crystal  case  method  remark  result
Me-amd overlayer on the mixed Al/Ru-terminated (110) face of RuAl  1.77 nm² cell, Me-amd: N,N'-dimethylacetamidinate  optB88-vdW//rev-vdW-DF2  not checked against measurements; a forced packing, past saturation  integral formation energy per adsorbate at 3.9 nm⁻² coverage, vs. CH4(g), NH3(g) and H2(g) 3.27 eV
adsorbed OH on the (100) surface of rhodium  1.16 nm² cell  RPBE//rev-vdW-DF2  lies above a mixture of thinner and denser layers in rev-vdW-DF2  average formation energy per adsorbate at a coverage of 5.2 nm⁻², relative to gas-phase H2O and H2 0.00 eV; average formation energy per adsorbate at a coverage of 8.6 nm⁻², relative to gas-phase H2O and H2 0.13 eV